Formula & Symmetry & Theory & Result \\
\hline
TlLuCdTe3 & Cmcm & r2SCAN+rVV10 & D$_{calc}$ 7.60 g cm⁻³; decomposition energy (negative if stable) 35 meV/atom; atomization energy per atom 3.54 eV per atom \\
Mn$_3$RhPt$_4$ & I4/mmm, No. 139 & PBE & anisotropy field B$_a$ from DFT-PBE 11.8 T; PBE magnetic hardness parameter 4.19; PBE-calculated bound on the magnetic energy product BH 23 kJ/m³; magnetization μ_0M (PBE) 0.34 T \\
CsAu$_5$Si$_2$P$_8$ & Pm, No. 6 & r2SCAN & ΔE$_f$ -0.3 eV per atom \\
DyRhPt$_6$ & Fm-3m, No. 225 & r2SCAN & ΔE$_f$ -0.5 eV per atom \\
LiNiSi & P4/nmm, No. 129 & r2SCAN & atomic volume 14 Å^3/atom \\
Ba$_2$BC$_2$N$_2$(CN) & Cm, No. 8 & r2SCAN & D$_{calc}$ 3.59 g cm⁻³; decomposition energy (negative if stable) 359 meV/atom \\
BeIn$_2$S$_4$ & I-42m, No. 121 & r2SCAN & ΔE$_f$ -0.9 eV per atom \\
monoclinic Cu$_2$SiS$_3$ & Cc, No. 9 & PBE & compression modulus 79 GPa \\
MnFe2O2F4 & Pbcn & r2SCAN+U+rVV10 & ΔE$_f$ -2.4 eV per atom \\
KBa$_2$MnTe$_4$Br & I4/mcm, No. 140 & PBE & D$_{calc}$ 4.69 g cm⁻³; decomposition energy (negative if stable) 143 meV/atom; atomization energy per atom 3.30 eV per atom \\
LuBr$_2$Cl & C2/m, No. 12 & HSE06+D3 & atomic volume 31 Å^3/atom \\
NaOH & Pbcm & r2SCAN+rVV10 & compression modulus 47 GPa \\
Gd$_2$AuScO$_6$ & P-1, No. 2 & r2SCAN & atomic volume 13 Å^3/atom \\
SrMnCl4 & P21/c & r2SCAN+U & atomic volume 27 Å^3/atom \\
Sc$_3$Co & Cmcm, No. 63 & PBEsol & net spin moment 0.0 μ_B/atom \\
Ti$_3$Fe$_3$C & P4/mmm, No. 123 & r2SCAN & net spin moment 0.4 μ_B/atom \\